DFT results

Crystal; Symmetry; Method; Remark; net spin moment [μB/atom]
MoF3; P4/mmm; DFT (r2SCAN); -; 0.00
Mn4Co2ZnGa; C2; DFT (r2SCAN); -; 0.00
Fe2RuCl6; P-1; r2SCAN+rVV10; -; 0.00
Ti3O2F5; Immm; DFT (r2SCAN); -; 0.00
Ag3Mn2F7; Amm2; r2SCAN+U; -; 0.00
Sr8Mn2FeN8; C2/m; DFT (r2SCAN); -; 0.00
K2NiF4-type Pr2NiO4; -; r2SCAN+U; 4f moments left out; 0.00
SmAu4In2; I4/mmm; DFT (r2SCAN); 4f moments left out; 0.00
K2FeIO6; Fm-3m; r2SCAN+rVV10; -; 0.00
PrBi7; P4/nmm; DFT (r2SCAN); 4f moments left out; 0.00
PbHgInF7; Cm; hybrid DFT (HSE06); -; 0.00
ordered Cs0.5Na0.5Au; I-42d; DFT (r2SCAN); -; 0.00
cubic perovskite CsCdF3; Pm-3m; DFT (r2SCAN); -; 0.00
LiEu2GaSn2; P3m1; r2SCAN+rVV10; the magnetic order is undecided; 2.33
KHo2CuSe4; Cmcm; DFT (r2SCAN); 4f moments left out; 0.00
BaPd2As2; P4/mmm; DFT (PBE); -; 0.00
ScTaO4; P21212; DFT (r2SCAN); -; 0.00
Cu2SnS3; C2; r2SCAN+rVV10; -; 0.00
SbTeI; Pnma; r2SCAN+rVV10; -; 0.00
Cs2Ag2F9; I-42m; DFT (r2SCAN); -; 0.08
Li2Al3O5; P-3m1; DFT (r2SCAN); -; 0.00
Li4IrO4; Cm; DFT (r2SCAN); the magnetic order is undecided; 0.02
CaCo2Ni3P3; Cmcm; DFT (r2SCAN); -; 0.00
AuInP2S6; P-31c; r2SCAN+rVV10; -; 0.00
CuMnO3; Cmmm; DFT (r2SCAN); -; 0.41
MAX-phase Ti2AlN; -; DFT (r2SCAN); -; 0.00
Cs2NiAs2; Cmcm; DFT (PBE); -; 0.00
K5As2; R-3m; r2SCAN+rVV10; -; 0.00
ReSi; Pm-3m; DFT (r2SCAN); -; 0.00
Na2OsF6; P-31m; r2SCAN+rVV10; -; 0.22
NiTh2N3; Immm; DFT (r2SCAN); the magnetic order is undecided; 0.00
PdTa2Se5; C2/m; DFT (r2SCAN); -; 0.00